Computed values

formula  symmetry  case  method  remark  result
orthorhombic YPdAu2  Pmmn, orthorhombic  (001) facet, terminated by 2 Au, with Pd beneath  r2SCAN  -  surface energy 1.02 J/m2
orthorhombic RbMoO3(IO3)  Pna2_1, orthorhombic  praseodymium incorporated on the rubidium sublattice  r²SCAN with HSE06 band edges  further charges may be stable; 4f levels left out  transition level above valence band (+2/+1) 2.85 eV; transition level below conduction band (+2/+1) 0.90 eV
anatase TiO2  I4_1/amd, tetragonal  magnesium incorporated on the titanium sublattice neighboring an oxygen vacancy  HSE06  Mg_Ti–v_O(+2) is lower with its parts further apart; the host may rearrange around Mg_Ti–v_O(+2)  metastable transition level above valence band (+2/+1) 1.22 eV; metastable transition level below conduction band (+2/+1) 2.43 eV
triclinic K2Au2SnS4  P-1, triclinic  sulfur vacancy, atomic position 2i: 0.21, 0.5, 0.26  HSE06  further charges may be stable  transition level above valence band (+2/0) 0.86 eV; transition level below conduction band (+2/0) 1.81 eV
4H-SiC  -  boron incorporated on the carbon sublattice neighboring antisite silicon on the carbon sublattice  HSE06  shallow levels aren't counted  highest stable charge 1 e; lowest stable charge -1 e
anti-Th3P4-type Tb4Bi3  -  (110) facet, terminated by half a layer of Tb, with Bi beneath  r²SCAN+rVV10  -  outer atoms move out from slab middle (Tb) -0.38 Å
monoclinic La2Si3O9  C2/m, monoclinic  (11-2) facet, O-terminated, with O and 2 O beneath, from the bulk band edges  HSE06  -  electron affinity 1.62 eV
V1.524Ta0.476C  P-3m1, trigonal  random alloy  r2SCAN  -  mixing energy 42.8 meV/atom; interaction parameter 0.354 eV per shared site; density 8.40 g/cm³; volume above Vegard's law 1.2 %
monoclinic YAu3Si2  C2/m, monoclinic  (001) facet, Au-terminated, with Au and Si beneath  r2SCAN  -  surface energy 0.86 J/m2
monoclinic Ca2Pt2Al  C2/c, monoclinic  (001) facet, terminated by half a layer of Al, with Ca beneath  r2SCAN  -  surface energy 1.20 J/m2
pentahydroborite (CaB2O(OH)6·2H2O)  -  (001) facet, H-terminated, with OH beneath, from the bulk band edges  r²SCAN+rVV10  -  electron affinity 0.50 eV
V0.5Ga1.5O3  R-3c  random alloy  r²SCAN+U  -  mean nearest neighbour distances (V–O) 2.02 Å; mean nearest neighbour distances (Ga–O) 2.00 Å
Sr3HfTi2O9  P-3m1  (10-12) surface, ending in half a plane of O over Sr3HfTi2O3  r2SCAN  -  outer atoms move out from slab middle (O) -0.41 Å
Sr2ZrIrO6  I4/m  neutral Zr vacancy, Zr-rich  r2SCAN  -  unrelaxed formation energy 11.97 eV; change of net moment 4 μB
orthorhombic Bi2TiO5  Pnma, orthorhombic  (101) facet, O-terminated, with Ti and 2 O beneath, from the bulk band edges  HSE06  -  electron affinity 2.41 eV
monoclinic ZrO2  P21/c  Al on Zr's site  r²SCAN with HSE06 band edges  further charges may be stable  emission width at 300 K (electron capture at charge 0) 0.67 eV
orthorhombic Na2CuH3  Cmce, orthorhombic  antisite sodium on the copper sublattice  r²SCAN with HSE06 band edges  -  unpaired electrons (charge +2) 0.00; unpaired electrons (charge 0) 0.00; unpaired electrons (charge -1) 1
trigonal BaGaSnH  P3m1, trigonal  nitrogen incorporated on the tin sublattice  r²SCAN with HSE06 band edges  -  unpaired electrons (charge +1) 0.00; unpaired electrons (charge 0) 1; unpaired electrons (charge -1) 0.00
LuNi0.25Mn0.75O3  P21/c  random alloy  r²SCAN+U  -  mixing energy -32.5 meV/atom; interaction parameter -0.867 eV per shared site; net spin moment 0.65 μB/atom; density 8.61 g/cm³; volume above Vegard's law -0.7 %
Mo2N  I41/amd  (101) surface, ending in MoN over Mo  r2SCAN  -  surface energy 2.31 J/m2
MgS  R3m  (01-12) surface, ending in half a plane of S over Mg, S and Mg, from the bulk band edges  r2SCAN  -  electron affinity 2.59 eV
Co8RuS8  Fm-3m  neutral Co vacancy, Co-rich  r2SCAN  -  unrelaxed formation energy 0.77 eV; change of net moment 0.4 μB
orthorhombic EuPdIn2  Cmcm, orthorhombic  (010) facet, Eu-terminated, with 2 In beneath  r2SCAN  -  surface energy 0.74 J/m2
rhombohedral Ba4Mn3ScO12  R-3m, rhombohedral  (01-12) facet, Ba-terminated, with 2 O beneath  r2SCAN  -  work function 5.05 eV
AgAuF5  P-1  (011) surface, ending in F over F and AgAuF  r2SCAN  -  moment within spheres of topmost atoms (Ag) 0.39 μB
ilmenite-type NiMnO3  R-3  (10-14) surface, ending in O over 2 O  r²SCAN+U  -  surface energy 1.46 J/m2
orthorhombic Cu2CdGeSe2S2  Fmm2, orthorhombic  cadmium vacancy, growth conditions most conducive to defect formation  r²SCAN with HSE06 band edges  -  formation energy with Fermi level at valence band top (charge 0) 2.01 eV; formation energy with Fermi level at valence band top (charge -1) 2.06 eV; formation energy with Fermi level at valence band top (charge -2) 2.27 eV
orthorhombic Cu3NbSe2S2  Cmm2, orthorhombic  magnesium incorporated on the copper sublattice, Wyckoff 4c, x = 0.25, y = 0.25, z = 0.48  HSE06  further charges may be stable  transition level above valence band (+1/0) 1.65 eV; transition level below conduction band (+1/0) 0.67 eV
β-Ni2P2O7  -  (11-1) facet, terminated by 2 O, with P beneath  r²SCAN+U  -  moment within spheres of topmost atoms (Ni) 1.63 μB
Sr2RhSbO6  P21/c  O vacancy, site 4e at 0.25 0.72 0.46  DD-RSH-CAM  -  transition level above valence band (+1/0) 1.08 eV; transition level below conduction band (+1/0) 1.91 eV; transition level above valence band (0/-1) 2.05 eV; transition level below conduction band (0/-1) 0.94 eV
monoclinic Cs3U2O6(PO4)  C2/c, monoclinic  (111) facet, terminated by Cs0.5O (out of CsO), with Cs beneath, from the bulk band edges  r2SCAN  -  ionization energy 5.23 eV
MgGeN2  I-42d  N vacancy  r²SCAN with HSE06 band edges  -  unpaired electrons (charge +3) 0.00; unpaired electrons (charge +2) 1; unpaired electrons (charge +1) 0.00; unpaired electrons (charge 0) 1; unpaired electrons (charge -1) 0.00